Calculated properties

KMgSb in F-43m by HSE06 → calculated direct gap Eg^dir 1.25 eV